Simulation summary

According to r²SCAN with HSE06 band edges, a selenium vacancy in ScCuSrSe2S in Cmcm (remark: further charges may be stable) has a (2+/+) CTL above the VBM of 0.94 eV, a (2+/+) CTL below the CBM of 0.68 eV, a (+/0) CTL above the VBM of 1.02 eV and a (+/0) CTL below the CBM of 0.59 eV. According to r2SCAN, the (010) LaH6P3O6 surface in P-1 (terminated by HO over H, from the bulk band edges) has an E_vac − E_CBM of 1.10 eV. At the r²SCAN+rVV10 level, InSiTe3 in C2/m shows an energy of exfoliation of 16.0 meV/Å^2, an energy cost per atom of exfoliating a layer of 69 meV atom⁻¹ and an exfoliation energy relative to a lower-energy bulk stacking of 16.9 meV/Å^2. According to r²SCAN+rVV10, the (0001) TaNS surface in R-3m (terminated by S over Ta) has a cleavage energy of 20.7 meV/Å^2 and a tensile surface stress τ averaged over in-plane directions of 0.0 N/m. According to r²SCAN with HSE06 band edges, a zinc vacancy in Mo2Zn3O9 in P21/m (2e Wyckoff site, (x, y, z) = (0.1, 0.25, 0.76)) has an emission linewidth at 300 K for electron capture by the -1 charge state of 0.54 eV. At the r2SCAN level, the (110) CdNd2Ge2 surface in P4/mbm (terminated by a half-occupied layer of Cd over Nd) shows an outward relaxation of surface Cd atoms relative to the slab center of -0.14 Å. At the r2SCAN level, the (111) L21 GaFeCo2 surface (terminated by a half-occupied layer of Ga over Co) shows a m_loc of the uppermost Co sites of 1.75 Bohr magnetons and a m_loc of the uppermost Fe sites of 2.93 Bohr magnetons. According to r2SCAN, a dilute B solute on Si's site in Hf3Cu4Si2 in P-62m (remark: with a chemical potential of -1.57 eV for the replaced atom) has a solution enthalpy referenced to the pure solute element of -0.69 eV. At the r2SCAN level, a neutral iridium vacancy in changchengite (IrBiS) (Ir-rich chemical potentials) shows a defect formation energy without geometry optimisation of 2.36 eV. According to r2SCAN, the (0001) Ti4C3O surface in R-3m (terminated by a half-occupied layer of O over Ti) has a specific surface energy of 1.58 J m-2. According to r2SCAN, the (100) Al20Cr2U surface in Fd-3m (terminated by a half-occupied layer of Al over Al and, on the other side, terminated by a half-occupied layer of Al over 2 Al) has an avg. surface energy γs of 1.28 J m-2 and a tensile surface stress averaged over both faces and all in-plane directions of 1.7 N/m. At the r²SCAN+rVV10 with HSE06 band edges level, a vanadium atom occupying an indium lattice site in InHgAsSe in R3m (under the most favorable growth conditions for the defect) shows a defect formation energy at mid-gap of 1.42 eV.